Computed values

RPBE run on cubic ruthenium metal (Ru) (Fm-3m, #225), in tension along [211], other stresses relaxed (remark: not checked against measurements; in r2SCAN an instability sets in before the peak) finished: engineering tensile strain at peak stress = 20 %
RPBE run on VSi2 (P6222), C40 structure, in tension along [10-10], other stresses relaxed (remark: not checked against measurements) finished: engineering tensile strain at peak stress = 15 %
r2SCAN+rVV10 run on hexagonal tungsten disulphide (WS2) (P6_3/mmc, #194), 2H polytype, in tension along [2-1-10], other stresses relaxed (remark: not checked against measurements; the structure may change to another form before the highest stress) finished: engineering tensile strain at peak stress = 22.5 %
PBEsol run on cubic beryllium telluride (BeTe) (F-43m, #216), in tension along [100], other stresses relaxed (remark: not checked against measurements; in r2SCAN an instability sets in before the peak) finished: engineering tensile strain at peak stress = 45 %